Simulation summary

the reaction Al(C2H5)2(Cp)* → Al(C2H5)(Cp)* + C2H5* on Al/Cu-terminated η2-CuAl(001) (axes b < c < a) by optB88-vdW//rev-vdW-DF2 (remark: the same calculation in rev-vdW-DF2 missed its lab check; an adsorbate's ring lies on the surface, and has nearly left its metal) -> activation barrier relative to the adsorbed reactant 0.25 eV